Within DFT (PBEsol), orthorhombic ZrTaNb2N4 (Pmm2) ((001)-plane biaxial strain: +2.4%, cell clamped out of plane) is found to have a ⟨d_NN⟩ of 2.223 Å, a minimum first-shell distance around Ta of 2.213 Å and a longest Ta–neighbour distance in the first coordination sphere of 2.239 Å.
hexagonal MgIr6Ga6 (P6/mmm) (same cell size and shape as MgCo6Ga6) was studied in DFT (PBEsol), where its ⟨d_NN⟩ equals 2.445 Å and its average distance from the Ir site to its 10 nearest neighbors equals 2.478 Å.
Within DFT (PBE), monoclinic HfZr4C2N3 (Cm) ((001)-plane biaxial strain: -2.4%, cell clamped out of plane) is found to have a ⟨d_NN⟩ of 2.257 Å, a minimum first-shell distance around C of 2.239 Å and a longest C–neighbour distance in the first coordination sphere of 2.314 Å.
Within r2SCAN meta-GGA, orthorhombic Si3Ge5 (Pmm2) ((100)-plane biaxial strain: +1.5%, cell clamped out of plane) is found to have a ⟨d_NN⟩ of 2.419 Å, a minimum first-shell distance around Ge of 2.422 Å and a longest Ge–neighbour distance in the first coordination sphere of 2.476 Å.
orthorhombic Zr2SiPb (Pmn21) (same cell size and shape as Zr2SiGe) was studied in DFT (PBEsol), where its ⟨d_NN⟩ equals 2.631 Å and its average distance from the Pb site to its 9 nearest neighbors equals 2.775 Å.
Within r2SCAN meta-GGA, orthorhombic AgCuAl2 (Pmm2) (uniaxial [001] strain of +4.5%, laterally clamped) is found to have a ⟨d_NN⟩ of 2.681 Å, a minimum first-shell distance around Ag of 2.727 Å and a longest Ag–neighbour distance in the first coordination sphere of 2.970 Å.
Within PBE+D3(BJ), a two-dimensional crystal of PtSeTe (under an in-plane biaxial strain of +0.5%) is found to have a ⟨d_NN⟩ of 2.613 Å, a thickness between the outermost atoms of 12.67 Å, a minimum first-shell distance around Pt of 2.592 Å and a longest Pt–neighbour distance in the first coordination sphere of 2.651 Å.
rhombohedral SnGeBi2Te5 (R3m) (sheared by +3% between the [1-100] and [0001] axes) was studied in rev-vdW-DF2, where its ⟨d_NN⟩ equals 3.023 Å, its minimum first-shell distance around Te equals 2.860 Å and its longest Te–neighbour distance in the first coordination sphere equals 3.416 Å.
rhombohedral PdFe (R-3m) (same cell size and shape as NiFe) was studied in DFT (PBEsol), where its ⟨d_NN⟩ equals 2.470 Å and its average distance from the Pd site to its 12 nearest neighbors equals 2.477 Å.
Within DFT (PBEsol), CdHg2S3 (C2) (remark: doubtful) is found to have a ⟨d_NN⟩ of 2.399 Å, a unit-cell edge length b of 4.213 Å and an angle β between the conventional lattice vectors a and c of 94.30 °.
rhombohedral MgO2 (R-3m) (sheared by +3.6% between the [1-100] and [0001] axes) was studied in DFT (PBE), where its ⟨d_NN⟩ equals 1.689 Å, its minimum first-shell distance around O equals 1.487 Å and its longest O–neighbour distance in the first coordination sphere equals 1.487 Å.
orthorhombic WTiO4 (Cmmm) (sheared by +3% between the [010] and [100] axes) was studied in DFT (PBEsol), where its ⟨d_NN⟩ equals 1.969 Å, its minimum first-shell distance around W equals 1.953 Å and its longest W–neighbour distance in the first coordination sphere equals 2.014 Å.
Within DFT (PBEsol), Ti4In2CO (P-3m1) (-1.5% biaxial strain in the (0001) plane, other dimensions held) is found to have a ⟨d_NN⟩ of 2.292 Å, a minimum first-shell distance around O of 2.089 Å and a longest O–neighbour distance in the first coordination sphere of 2.089 Å.
tetragonal NaCuSnN2 (P-4m2) (same cell size and shape as NaCuTiN2) was studied in DFT (PBEsol), where its ⟨d_NN⟩ equals 2.183 Å and its average distance from the Sn site to its 4 nearest neighbors equals 2.141 Å.
trigonal FeNi5 (P-3m1) (uniaxial [0001] strain of +2.4%, laterally clamped) was studied in DFT (PBE), where its ⟨d_NN⟩ equals 2.495 Å, its minimum first-shell distance around Fe equals 2.495 Å and its longest Fe–neighbour distance in the first coordination sphere equals 2.546 Å.